DFT results

Ru(CO)<sub>4</sub> adsorbed on Ru/Si-terminated CsCl-type RuSi(110) precovered with 4.1 I per nm², 0.97 nm² cell / rev-vdW-DF2 / minimum adsorbate–surface Ru–Si distance: 2.44 Å / d<sub>min</sub>(Ru_ads-Ru_surf): 2.89 Å / minimum adsorbate–surface C–Ru distance: 2.10 Å / longest Ru–C bond in the adsorbed species: 2.12 Å / longest C–O bond in the adsorbed species: 1.17 Å